Computed values

Calculations on rhombohedral CoNi2Fe2 in R3m with PBEsol yield a calculated energy gap of 0.00 eV.
Calculations on cubic ordered Sr0.5Ca0.5F2 in Fd-3m with PBEsol yield a cell volume per atom of 14.6 Å3/atom.
Calculations on α-lithium metaaluminate (at 12 GPa) with GW (G₀W₀@PBE) yield a calculated energy gap of 9.83 eV.
Calculations on FeB3N4 in P-6m2 with PBE+D3(BJ) yield a unit-cell parameter a of 2.690 Å, a c-axis length of 12.97 Å, a volumetric mass density of 2.949 g/cc, an average nearest-neighbor distance ⟨d_NN⟩ of 1.553 Å, a shortest Fe–neighbor distance in the first coordination shell of 1.553 Å and a maximum distance from Fe to its first-shell neighbors of 1.553 Å.